crystal & symmetry & system & functional & remark & single-crystal elastic constant C11 [GPa] & single-crystal elastic constant C12 [GPa] & single-crystal elastic constant C13 [GPa] & single-crystal elastic constant C33 [GPa] & single-crystal elastic constant C44 [GPa] \\
\hline
rhombohedral cadmium(II) carbonate & R3̄c & with the lattice vectors of MnCO₃ & CHGNet 0.3.0 (machine-learned potential) & - & 213.6 & 175.9 & 143.2 & 121.9 & 18.15 \\
delafossite CuAlO$_{2}$ & R$\bar{3}$m & - & GGA-PBE & doubtful: the cell is unstable against strain in DFT & 325.0 & 99.89 & 75.43 & 251.4 & -68.61 \\